r²SCAN+rVV10 gives a neutral Sc atom on In's site in clean InN(10-10) surface (1.61 nm² surface cell) a ⟨d(Sc–host)⟩ for the bonds of Sc in the top atomic layer of 2.03 Å, a mean distance from Sc in the second atomic layer to its bonded host neighbours of 2.09 Å, a mean Sc–host bond distance with Sc in the 3rd atomic layer of 2.10 Å, an average bond length between Sc and its host neighbors in the fourth atomic layer of 2.10 Å and a d_avg of the Sc–host bonds with Sc in atomic layer 6 of 2.10 Å.